- K2(NO2)(NO3) (space group Pmc2_1), (011) surface: r2SCAN (remark: may be polar) surface energy σ 0.22 J/m2
- (001)-oriented ZrCo2Si2 surface (space group Pbcm): r2SCAN surface energy σ 1.84 J/m2
- MoGe2 (space group P4/nmm): r2SCAN magnetic moment per atom 0.00 μ_B/atom
- Cu3Ta7O19 (space group P6_3/m), no spin: r2SCAN ρ 8.61 g/cm³, E_coh 6.86 eV/atom
- LaIrSi (space group P2_13): r2SCAN modulus of elasticity in shear 24 GPa, Young's modulus of elasticity 67 GPa
- delafossite AgRhO2 (space group R-3m): r2SCAN magnetic moment per atom 0.00 μ_B/atom
- CaY3CuAu3Si4 (space group C2/m): r2SCAN ρ 7.27 g/cm³, formation energy ΔEcp relative to the most competing phases 16 meV per atom, E_coh 4.76 eV/atom, Fermi-level density of states 0.24 per eV per atom
- Ta8InTe (space group P4_2/m): r²SCAN+rVV10 heat of formation -0.03 eV/atom